Simulation summary

r2SCAN+U gives SrMn3O4 (space group Cm) a calculated Eg (direct) of 1.61 eV.